{"compound": "diamond cubic Si", "method": "DFT (PBE)", "energy relative to the lonsdaleite structure [meV/atom]": -11.36}
{"compound": "Ge", "space_group": "P43212, No. 96", "method": "SCAN", "remark": "doubtful: it includes the strain energy of another functional's geometry", "energy relative to the lonsdaleite structure [meV/atom]": 147.6}